r2SCAN+rVV10 predicts that a metal-ferroelectric-metal stack of (001)-oriented P4mm PbTiO₃ and Ag(001) electrodes at zero bias (16 cation planes thick, ending in TiO2 below and PbO above, fcc Ag strained to fit the film, abrupt single-domain model, polarized toward the top interface, reached by spontaneous reversal from the opposite polarity, planes counted from the interface that the polarization points away from) (remark: not checked against measurements; the electrode is strained by up to 5.0%) has an out-of-plane polar displacement of cations relative to anions in cation layer 1 of 0.32 Å, an out-of-plane polar displacement of cations relative to anions in cation layer 2 of 0.30 Å, an out-of-plane polar displacement of cations relative to anions in cation layer 3 of 0.29 Å, an out-of-plane polar displacement of cations relative to anions in cation layer 4 of 0.35 Å, an out-of-plane polar displacement of cations relative to anions in cation layer 5 of 0.27 Å and an out-of-plane polar displacement of cations relative to anions in cation layer 6 of 0.35 Å.
PBEsol predicts that the band of the C-H stretch of CH3 bonded to Si (one mode per cell) at the reacting site after the step SiMe3Cl → SiMe3* + Cl* on bare monoclinic HfO2(-111) (1.3 nm² cell) (remark: the product may have lower forms) has a mean length of the bonds involved in the stretch of 1.106 Å.
r2SCAN+rVV10//rev-vdW-DF2 gives an adsorbed layer of N(CH₃)₂ on Al-terminated Ni₂Al₃(101̄1) (1.21 nm² cell) (remark: not checked against measurements) a mean energy of formation per adspecies at a surface density of 5.8 nm⁻², relative to CH₄(g), NH₃(g) and H₂(g) of 1.36 eV.
binary-encounter-Bethe (BEB) theory on G0W0 levels//ωB97X-D3(BJ) predicts that gaseous SnH(OMe) (name: hydrido(methoxo)tin) (remark: not checked against measurements) has an electron-impact TICS at 10 eV of 0.219 Å², an electron-impact TICS at 12 eV of 1.00 Å², an electron-impact TICS at 15 eV of 2.26 Å², an electron-impact TICS at 20 eV of 4.56 Å², an electron-impact TICS at 30 eV of 7.47 Å² and an electron-impact TICS at 50 eV of 9.52 Å².
LAK with a full core hole on r2SCAN geometries predicts that an O atom (neighbours In at 2.18 Å (which has 5 O), In at 2.26 Å (6 O), In at 2.28 Å (6 O), In at 2.32 Å (5 O); 2.53 Å from the defect) at an O vacancy (charge +2; the missing O was bonded to 4 In; nearest metals In at 2.3 Å, In at 2.4 Å, In at 2.6 Å, In at 2.7 Å and Ga at 3.3 Å) in non-crystalline In–Ga–Zn oxide with [In]:[Ga]:[Zn] = 3:2:1 (1 eV broadening, energy scale calibrated to ZnO's measured peak) (remark: such values missed their lab check; a learned potential made the glass; the structure isn't a minimum in HSE06) has an O K-edge absorption onset at a cross section of 0.25 Mb of 530.94 eV, a centroid energy of the O K-edge absorption spectrum between 528 and 548 eV of 538.09 eV, a location of the 1st of 4 maxima in the O K-edge absorption cross-section of 532.2 eV, an O K-edge absorption peak energy (2nd of 4 peaks) of 536.4 eV, an oxygen K-edge NEXAFS peak position (3rd peak out of 4) of 538.3 eV and an energy position of peak 4 of 4 in the O K-edge X-ray absorption near-edge structure of 542.2 eV.
HSE06 predicts that Ba-doped m-Hf₀.₂₅Zr₀.₇₅O₂ (P21/c), 3.12 cat% Ba, with 1.56% compensating O vacancies (stress-free, one quasi-random Zr24Hf7BaO63 cell) has a ⟨ε^S⟩, static relative permittivity of 19.2, a lowest principal clamped static permittivity ε^S of 16.3, an intermediate principal value of the clamped static dielectric tensor of 20.3 and a largest principal static dielectric constant at fixed strain of 21.1.
HSE06 on r2SCAN geometries predicts that an O atom (bonded to 2 In and 1 Ga; 2.87 Å from the defect) at an O vacancy (charge +2; the missing O was bonded to 1 In, 2 Ga and 1 Zn; nearest metals Zn at 2.2 Å, Ga at 2.3 Å, Ga at 2.3 Å, In at 2.5 Å and Ga at 3.3 Å) in non-crystalline In–Ga–Zn oxide with [In]:[Ga]:[Zn] = 2:3:1 (remark: such values missed their lab check; a learned potential made the glass; includes a lasting rearrangement of the glass) has a ¹⁷O quadrupolar coupling constant C_Q of 4.76 MHz.
r2SCAN+rVV10 gives the band of the Mo-O stretch of O bonded to Mo (one mode per cell) at the reacting site after the step MoO2Cl2 → MoO2Cl* + Cl* on anatase TiO₂(101), bare (1.2 nm² cell) (remark: not checked against measurements; the product may have lower forms) an IR intensity per cell with the field normal to the surface of 53 km/mol.
rev-vdW-DF2 predicts that the band of the bend of CH bonded to two C and Co (mixed with the C-C stretch of CH bonded to two C and Co; the 3rd highest in wavenumber of 6 such; 2 modes per cell) at the reacting site after the step CoCp(CO)2 → Co(C5H5)(CO)* + CO* on bare Mo(110) (1.1 nm² cell) (remark: not checked against measurements; the product may have lower forms) has an IR intensity per cell with the field normal to the surface of 0.1 km/mol.
DD-PBE0 on r2SCAN geometries predicts that an extra Mn atom in amorphous HfSiO4 (Fermi level at mid-gap) (remark: not checked against measurements; a learned potential made the glass) has an equilibrium charge state of 2 e.
LAK on r2SCAN geometries predicts that a Ga atom (bonded to 4 O at 1.85 to 1.86 Å) in amorphous In-Ga oxide (In:Ga = 1:2) (defect-free, quenched sample 8) (remark: such values missed their lab check; a learned potential made the glass) has a C_Q (e²qQ/h) of ⁷¹Ga of -7.1 MHz.
r²SCAN gives a near-interface Si dangling bond (three O neighbours) with an extra F, SiO₂ on Si(111) (4.8 Å into the amorphous SiO2 from interface 2) (remark: one site in one model; the site was built around H, so may be tight; a lower structure may be missing; not checked against measurements) a F binding energy (positive if bound) relative to interstitial F 4.2 Å into amorphous SiO₂, Fermi level at the VBM of Si of 4.53 eV, a binding energy of F relative to an interstitial F 4.2 Å into the amorphous SiO₂, EF at midgap of Si (positive = bound) of 4.15 eV and a F binding energy (positive if bound) relative to interstitial F 4.2 Å into amorphous SiO₂, Fermi level at the CBM of Si of 3.77 eV.
HSE06 gives F on O's site in amorphous Ga-Zn oxide (Ga:Zn = 2:1) (mean over 6 sites with 2 Ga + 1 Zn around the replaced O) (remark: a learned potential made the glass; not checked against measurements) a reaction energy for filling the oxygen vacancy with ½F₂ (charge state +2 → +1, Fermi level at the CBM, negative if favorable) of -4.81 eV.
PBEsol on HSE06 geometries predicts that Ir incorporated on the Ga sublattice in gallium nitride GaN (charge -1, spin 3/2, about C3v symmetry, nucleus: N with 3 Ga at 1.90 Å and 1 Ir at 2.11 Å, 2.11 Å from the atom with the most spin) has an isotropic ¹⁴N hfcc of 3.96 MHz, a ¹⁴N dipolar HFCC A_dip (A∥ = A_iso + 2A_dip) of 1.27 MHz, a ¹⁴N nuclear quadrupole coupling constant of 0.16 MHz and an integrated spin magnetization in the atom's Voronoi volume of 0.174 electrons.
PBEsol ΔSCF on HSE06 geometries gives an N atom (bonded to 4 Ga at 1.89 to 2.01 Å; 2.8 Å from the defect's centre; 1.4 Å into the GaN from the interface at the Ga face (0001) of GaN) at an O vacancy with added F (charge 0; spin moment 1 μB; 1.0 Å into the amorphous SiO2 from the interface at the Ga face (0001) of GaN) in a stack of SiO₂ on polar GaN surfaces (remark: atoms' shifts narrowly missed their lab check; one small model of the interface; the mean of any spin-split line) a ΔBE(N 1s) vs. the interior average of defect-free GaN of -0.20 eV.
rev-vdW-DF2 gives the reaction CoCl2* → CoCl* + Cl* on Al/Co-terminated CoAl(110) precovered with 6.6 CH3 per nm² (0.91 nm² cell) a dTS(Co-Cl), breaking bond of 2.74 Å, an absolute value of the transition-state imaginary frequency, frozen slab of 47 cm-1, a Bader charge on the adsorbate in the transition state (net) of -1.45 e and a ZPE(TS) − ZPE(reactant state) of -0.01 eV.
ωB97M-V/C-PCM//B3LYP-D4 predicts that the aqueous oxidation of the Si-Sn bond of SiH2(OH)-SnH3 (a cluster model of SiGeSn) by HO2⁻ (3 further explicit waters, etchant at 1 mol/L, multistep oxidation) (remark: this method missed its lab check) has a Gibbs free energy of the intermediate (adduct) relative to the separated reactants at 25 °C of -30.2 kJ/mol and a TS2 free energy at 25 °C referenced to infinitely separated reactants (Sn-O bond making, Si-Sn and O-O bond breaking, H transfer) of -2.6 kJ/mol.
rev-vdW-DF2 with HSE06 band edges predicts that Ti incorporated on the In sublattice in ordered In₀.₅Al₀.₅P (P4̄m2) (with the pure elements as reservoirs) (remark: not checked against measurements) has a formation energy for EF in the middle of the band gap of -0.02 eV and a defect charge state q (EF at midgap) of 0.00 e.
PBEsol gives wurtzite-type Al₀.₇₅Sc₀.₂₅N containing Si at 6.25% of cation sites and charge-balancing cation vacancies at 2.08% of cation sites ((0001) film at -1% biaxial strain, one quasi-random Al32Sc12Si3N48 cell, uniform polarization reversal through the layered hexagonal structure) (remark: not checked against measurements) a switching barrier Eb of 308.1 meV per formula unit, an energy of the switched state referenced to the as-built state, dopants staying on the same sites of -1.9 meV per formula unit and a spontaneous polarisation along c, taken as half the switched charge of 121.1 μC/cm2.
r2SCAN ΔSCF predicts that a pair made of a vacancy on the O sublattice and Al incorporated on the Si sublattice in HfSiO₄ (I4₁/amd) (charge +1, atom: O with 1 Al at 1.71 Å and 2 Hf at 2.03 to 2.27 Å, 1.7 Å from the defect) (remark: such values missed their lab check) has a change in oxygen 1s binding energy from its perfect-crystal value of -0.89 eV, an initial-state term of ΔEB(O 1s) (defective minus perfect crystal) of -0.71 eV and a core-hole screening component of the oxygen 1s XPS chemical shift vs. the defect-free crystal of -0.18 eV.
r²SCAN gives Si on Al's site next to interstitial O in alpha-Al2O3 (R-3c) (charge -3, C1 symmetry, atom: the defect's O, with 4 Al and 1 O as neighbours) (remark: may depend on the cell's size and k-points) a largest wavenumber from the one-atom partial Hessian (rest of the lattice frozen) of 720 cm-1, a middle principal Einstein frequency of the atom with the rest of the lattice held fixed of 604 cm-1 and a lowest vibrational wavenumber from the single-atom partial Hessian (all other atoms frozen) of 542 cm-1.
r2SCAN+rVV10 gives a single W adatom on Zn-substituted Cu(100) (Zn in 1/4 of the top layer) (remark: functionals disagree on its spin; the added element's arrangement is assumed) a distance to the closest Cu atom at the transition state for the easiest surface hop of 2.41 Å, a Δz from the clean surface's topmost atom, at the saddle point of the hop with the lowest activation energy of 1.93 Å, a Bader charge at the transition state of the lowest-barrier hop of 0.17 e and a magnitude of the adatom's Hirshfeld magnetic moment (spin only) at the easiest hop's transition state of 4.01 μ_B.
r²SCAN gives monolayer Pb₂STe in the SnS structure, Pb and S on top, Pb and Te at the bottom (in a form with the polar displacement turned along the zigzag axis, on the polar form's lattice) (remark: not checked against measurements) a total energy with respect to the polar structure of 52.31 meV per 4-atom cell.
r2SCAN-D4/SMD//B3LYP-D4 gives the splitting in aqueous solution, by the F⁻ anion with the NH₄⁺ cation, of the Si–N bond in the Si(NH₂)(OH)₂-NH₂ cluster used to model silicon nitride (3 further explicit waters, etchant at 1 mol/L, its parts already together, associative path) (remark: this method missed its lab check; in ωB97M-V/SMD it lies below a neighboring minimum, so is no barrier from that side) a ΔG‡(TS2, H transfer) measured from the separated reactants at 25 °C of 16.5 kJ/mol.
PBEsol gives a lone Bi adatom at a square-microfaceted A step on Hf(0001) (remark: the same calculation in r2SCAN+rVV10 missed its lab check on barriers) an upper-terrace surface diffusion activation energy, hop mechanism of 0.086 eV, a step-edge diffusion barrier (hopping along the step's foot) of 0.247 eV, a downhill hopping barrier across the step, from the upper edge of 0.749 eV, an additional step-edge barrier for hopping down, taken as descent saddle energy minus terrace saddle energy of 0.812 eV, a step-down diffusion barrier via atomic exchange, relative to the upper-edge site of 0.373 eV and an ES barrier for descent by exchange, E_saddle(step) − E_saddle(terrace) of 0.436 eV.
RPBE at r2SCAN's lattice gives a pair made of substitutional S and substitutional S in cubic diamond (C) (charge +1, C2h symmetry, atom: the other of the defect's two S, with 3 C and 1 S as neighbours) a largest wavenumber from the one-atom partial Hessian (rest of the lattice frozen) of 792 cm-1.
r2SCAN with HSE06 band edges gives Ca on In's site in InAl3As4 (P-43m) (an ordered alloy) (remark: a further charge may be stable; this method missed its lab check) a most positive stable charge state of 0.00 e and a minimum stable charge q_min of -1 e.
r2SCAN ΔSCF predicts that an In atom (with a share of the trapped electrons; neighbours O at 2.18, 2.20, 2.30 and 2.38 Å; nearest metal Ga at 2.70 Å; 1.98 Å from the defect) at an O vacancy (charge 0; the missing O was bonded to 1 In and 3 Ga; nearest metals Ga at 1.4 Å, In at 2.0 Å, Ga at 2.3 Å, Ga at 2.6 Å and Ga at 3.5 Å) in non-crystalline In–Ga–Zn oxide with [In]:[Ga]:[Zn] = 1:2:1 (remark: not checked against measurements; a learned potential made the glass) has a ΔEB(In 3d) with respect to the pristine-film In average of -0.06 eV.
harmonic transition-state theory on RPBE//rev-vdW-DF2 gives the decomposition of TiI₄* to TiI₃* + I* over aluminum-terminated Al₃Ti(110) with preadsorbed titanium (17.9 atoms/nm²) (1.4 nm² cell) (remark: the program warned about an electronic state; may be too fast, as any rise to the separated fragments isn't counted) a log10 γ at 300 °C, γ = reaction probability per gas-surface collision of 0.0.
RPBE on rescaled r2SCAN geometries predicts that C in an interstitial position in hafnium nitride HfN (Fm3̄m) (C takes a site of N and pushes that atom out, under 1 bar each of CH4 and H2, if no compound forms) (remark: not checked against measurements) has a base-10 logarithm of the solid solubility of carbon at 100 °C in atoms per matrix atom of -60.9, a base-10 logarithm of the solid solubility of carbon at 400 °C in atoms per matrix atom of -31.1 and a base-10 logarithm of the solid solubility of carbon at 800 °C in atoms per matrix atom of -17.0.
TASK predicts that interstitial H near the SiO₂/Si₀.₅Ge₀.₅(001) interface, with the Si₀.₅Ge₀.₅ strained to Si (0.9 Å into the amorphous SiO2 from interface 2, bonded to 1 O at charge +1, bonded to 1 Si at charge -1) (remark: one site in one model; one charge is only metastable; its rebonding leaves an atom further out short of a bond; the same calculation in HSE06 missed its lab check) has an ε(+1/0) − E_VBM, Si₀.₅Ge₀.₅ of -0.23 eV.
RPBE ΔSCF on r2SCAN+rVV10 geometries predicts that an F atom (bonded to Ta, and to Ti of the surface; one of 4 alike) of intact adsorbed TaF5 on bare TiN(100) (coverage 0.86 per nm²) (remark: not checked against measurements) has a ΔEB(F 1s) + Φ(adsorbate-free surface), relative to the average over 5 F bonded to Ta in gaseous TaF₅ of -4.50 eV.